DFT results

| formula | space group | case | functional | vacuum work function [eV] |
|---|---|---|---|---|
| Pd3As2 | Ibam | (010) surface, 10.2 Å film | PBEsol | 4.6 |
| trigonal Co2AuCuSn4 | P-3m1, #164 | (10-10)-oriented surface, 7.0 Å film | r2SCAN | 4.4 |
| hexagonal Y2PdAs2 | P63mc, #186 | (10-10)-oriented surface, 14.7 Å film | r2SCAN+D3(BJ) | 3.6 |
| monoclinic Pd3PtGe2 | C2/c, #15 | (0 0 1)-oriented surface, 3.8 Å film | PBEsol | 4.8 |
| Sc4SbTe3 | I4/mmm | (100) surface, 8.7 Å film | r2SCAN+SOC | 3.2 |
| rhombohedral FrCrSe2 | R3m, #160 | (11-20)-oriented surface, 3.9 Å film | PBEsol | 3.0 |
| orthorhombic Sc3GeS2 | Immm, #71 | (0 0 1)-oriented surface, 11.2 Å film | r2SCAN+SOC | 2.6 |
| Ag5Al | P-3m1 | (10-10) surface, 10.0 Å film | HSE06 | 4.1 |
| orthorhombic Ca3Mg2In3 | Immm, #71 | (0 1 0)-oriented surface, 12.3 Å film | r2SCAN | 3.3 |
| orthorhombic Y3Au2Zn3 | Cmcm, #63 | (1 1 0)-oriented surface, 8.1 Å film | TASK | 3.0 |
| hexagonal CrRh2 | P63/mmc, #194 | (0001)-oriented surface, 19.1 Å film | HSE06 | 4.4 |
| tetragonal CaScSe2 | P4/mmm, #123 | (1 1 0)-oriented surface, 5.6 Å film | HSE06 | 2.5 |